formula	space group	system	method	remark	result	experiment
Al2 Ga1 Hf3 Pd1 Rh2	Cm, #8	rhodium-site manganese, 1 out of 6	HSE06	doubtful: the run may have ended in a false, metastable or unconverged electronic or spin state	density of states within about 0.4 eV of the Fermi level 0.375 states/eV per atom	-
zinc(II) oxide (ZnO)	R3m, #160	(11-20) surface, 8.1 Å thick	r2SCAN	-	ionization energy 6.12 eV	ZnO (P63mc): ionisation energy = 8 eV (approximate)
RuAgO4 (ruthenium silver oxide)	P-1, #2	(010) surface, 4.8 Å thick	HSE06	doubtful: it includes the strain energy of another functional's geometry	surface energy 0.22 J/m²	-
TaNiAl2	P4/mmm	(110) surface, 6.0 Å film	r²SCAN+rVV10	-	density of states within about 0.2 eV of the Fermi level 0.612 states/eV per atom	-
Zr5FeSb3 (zirconium iron antimonide)	P63/mcm, #193	antimony-site lead, 1 out of 12	PBEsol	-	density of states within about 0.4 eV of the Fermi level 0.737 states/eV per atom; spin polarisation near the Fermi level -3.51 %	-
rock-salt NbC	Fm-3m	Mn substituting for Nb, 1 in 16	PBEsol+DMFT	-	largest lasting moment of a d shell in the paramagnet 2.634 μB; largest instantaneous moment of a d shell 3.047 μB	-
thortveitite-type Sc2Ge2O7	C2/m	Li substituting for Ge, 25% Li	PBEsol	-	computed widest gap near the Fermi level 3.666 eV; computed gap between filled and empty levels 0.000 eV	-
intermetallic InAu2SnBi(010) surface	C2/m, #12	6.7 Å thick	LDA	-	work function 4.44 eV	-
Sc2GeSe4	R3m	Br substituting for Se (site 1 of 4), 1 in 16	LDA	doubtful	computed widest gap near the Fermi level 0.255 eV	-
intermetallic Sr2AuAl7	P4mm, #99	neutral vacant aluminum site (site 4 of 5), 40-atom supercell, referenced to the pure elements	OFR2	doubtful: it includes the strain energy of another functional's geometry	formation energy 1.62 eV	-
La8SiGe5	I-4	neutral H interstitial, 28-atom cell, from the pure elements	HSE06	doubtful: it includes the strain energy of another functional's geometry	formation energy -0.05 eV	-
As1 Sc1 Te1	-	(010)-oriented film, thickness: approx. 8 Å, indexing: ordered cell, substitution: Bi for outermost As	HSE06	-	computed band gap 0.00 eV	-
tetragonal spinel GeCu2O4	-	oxygen-site phosphorus, 1 out of 16	BEEF-vdW	doubtful: it includes the strain energy of another functional's geometry	substitution energy 3.17 eV	-
intermetallic NbV2	P63/mmc, #194	vanadium-site molybdenum (6-fold site), 12.5% Mo-doped	PBEsol	-	density of states within about 0.4 eV of the Fermi level 0.877 states/eV per atom	-
Ti2Pt9Ge (titanium platinum germanide)	P4/mmm, #123	platinum-site copper (site 1 of 4), 1 out of 18	r2SCAN	-	density of states within about 0.4 eV of the Fermi level 0.519 states/eV per atom	-
Cd1 Hg3 S1 Se1 Te2	Pm, #6	-	AM05	doubtful: it includes the strain energy of another functional's geometry	energy of mixing from Hg3CdSe2Te2 and Hg3CdS2Te2 in the R3m structure -0.355 meV/atom	-
V5Sb4 (vanadium antimonide)	I4/m, #87	vanadium-site molybdenum (12-fold site), 1 out of 15	PET-MAD-S 1.6 (machine-learned potential)	-	substitution energy 0.14 eV	-
HgP2 (mercury phosphide)	P-3m1, #164	phosphorus-site tellurium, 1 out of 18	HSE06+D3(BJ)	-	computed gap between filled and empty levels 0.000 eV	-
Ce1 Cl1 Te1(001) surface	P4/nmm, #129	8.1 Å thick	HSE06	doubtful	computed band gap 1.72 eV	-
Rh2Al2Si (rhodium aluminum silicide)	P-3m1, #164	-	HISS	-	density of states within about 0.4 eV of the Fermi level 0.294 states/eV per atom	-
Zn2Sn2PBiSb2	C2	-	WC	-	density of states within about 0.4 eV of the Fermi level 0.077 states/eV per atom	-
SnGe12Si3	P3m1	Sb substituting for Si (site 2 of 3), 1 in 9	SOGGA11	-	computed gap between filled and empty levels 0.000 eV	-
Sr3TaNbO8 (strontium tantalum niobium oxide)	R3m, #160	-	mBEEF	-	hole mass (harmonic mean over directions) 2.396 m_e; median energy of the optical transitions 9.321 eV	-
SrNb5O8	P4/m	neutral B interstitial, 28-atom cell	PBEsol	-	density of states within about 0.4 eV of the Fermi level 0.194 states/eV per atom	-